Co2CuPt2 (Imm2) by HSE (remark: doubtful: it includes the strain energy of another functional's geometry) => formation energy from the elements -0.20 eV/atom
Ti2WCu4Al (P21/m), (100) surface, 11.6 Å film by OFR2 => workfunction 3.38 eV